## dissociation of adsorbed N₂O into NO* and N* on Ru(0001) carrying 0.6 p-cymene per nm², 1.59 nm² cell, cymene: p-cymene
RPBE//rev-vdW-DF2 results
remark: any barrier to entering the layer is left out
transition-state energy relative to the gas-phase reactant: -0.18 eV

## the reaction SiH2F2* → SiH2F* + F* on Rh(100)
rev-vdW-DF2 results
remark: this method missed its lab check; the path may rise further; it probably has a faster way to split; only an estimate, as no saddle converged; a reactant or product has no intact minimum; further bonds break past the saddle
transition-state energy relative to the gas-phase reactant: -0.20 eV

## CH₃CH₂I* → CH₂CH₂I* + H* on Mo(110) precovered with 1.8 CH₂CHCHCH₂/nm², surface cell area 1.12 nm²
rev-vdW-DF2 results
remark: this method missed its lab check on clean surfaces' barriers; the layer has a lower arrangement that the search missed; any barrier to entering the layer is left out; the saddle is mainly another motion than the bond's breaking; further bonds break past the saddle
transition-state energy relative to the gas-phase reactant: -1.11 eV

## the reaction HCOOH* → COOH* + H* on Ir(111) precovered with 1.9 hfac per nm², 1.61 nm² cell, hfac: hexafluoroacetylacetonate
optB88-vdW//rev-vdW-DF2 results
remark: the same calculation in rev-vdW-DF2 missed its lab check on clean surfaces' barriers; any barrier to entering the layer is left out
transition-state energy relative to the gas-phase reactant: -0.07 eV